* In₅AlN₂Sb₄ (space group Pm): PET-OMAD-S (machine-learned potential) Hill-averaged shear modulus GH 20.51 GPa, E_Hill 54.88 GPa, highest zone-center phonon frequency of the computed cell 483.8 cm-1, ν_VRH 0.338, longitudinal wave speed cL in a polycrystal 3.740 km/s, S-wave velocity of the polycrystalline material 1.851 km/s
* Li₃AlGa₂S₆ (space group C2), 2D sheet, 3L: PBE+D3(BJ) cleavage energy Ecl 0.4 J/m²
* β-BaZn₂P₂, P-site As, 1 in every 10 substituted: r2SCAN meta-GGA lattice constant a 4.013 Å, lattice parameter c 13.32 Å, average distance from the impurity site to the 4 nearest atoms 2.548 Å, volumetric strain based on volume per atom 0.831 %
* NaSbSSe (space group R3m), neutral Sb self-interstitial, 28 atoms/cell: DFT (PBE) maximum atomic displacement in the host lattice 1.409 Å
* WMoN₂ (space group P3m1), neutral W vacancy (site 1 of 2), 32 atoms/cell: DFT (PBEsol) DOS within ~0.4 eV of EF 0.355 states/eV per atom
* InGa₂AlAs₄(112̄0) (space group R3m), t_film = 8.3 Å: DFT (PBE) surface formation energy 0.5 J/m²
* 9R-ZnS(112̄0) (space group R3m), t_film = 3.8 Å: r2SCAN meta-GGA (remark: doubtful: it includes the strain energy of another functional's geometry) surface formation energy 0.4 J/m²
* TiSi(010) (space group Cmmm), t_film = 10.5 Å: DFT (PBE) work function 3.6 eV
* TaNbN2 (space group Cm), neutral Ta vacancy (site 1 of 2), 24-atom cell, from the pure elements: PET-OMAD-S (machine-learned potential) formation energy E_f 2.6 eV
* Sn₃GeSi₄C₈ (space group R3m): AM05 (remark: doubtful: it includes the strain energy of another functional's geometry) mixing energy relative to SnSiC₂ and GeSiC₂ in the R3m structure 14.99 meV/atom
* HfSnO₄(010) (space group Cmmm), t_film = 10.4 Å: DFT (PBE) surface formation energy 1.2 J/m²
* TaMoS₂Se₂ (space group P3m1), Se-site Bi (next to 3 Mo), 1 in every 8 substituted: PBE+D3(BJ) lattice constant a 3.298 Å, lattice parameter c 12.37 Å, average distance from the impurity site to the 3 nearest atoms 2.901 Å, volumetric strain based on volume per atom 1.057 %
* HfTi₃O₈ (space group C222), O-site F (site 1 of 3), 1 in every 24 substituted: PBE+U (remark: doubtful) net μ_spin per cell 0.000 μ_B, max. atomic spin moment ms 0.001 μ_B
* Cs₄PBr (space group R3̄m), neutral Cs vacancy (next to 1 Br, 6 Cs and 3 P), 24-site supercell, all Δμ = 0 relative to the elemental phases: PET-OMat-S (machine-learned potential) formation energy E_f 0.8 eV
* CoCu(112̄0) (space group R3̄m), t_film = 6.1 Å: PET-OMat-S (machine-learned potential) surface formation energy 2.0 J/m²
* MgHgSeTe (space group P3m1): r2SCAN meta-GGA lattice constant a 4.475 Å, lattice parameter c 7.249 Å